Computed values

Formula  Space group  Functional  Mean nearest-neighbour (NN) distance of magnesium for a coordination number of 14 [Å]
monoclinic Al₂Mg₃Tl₄  C2/m  DFT (r2SCAN)  3.319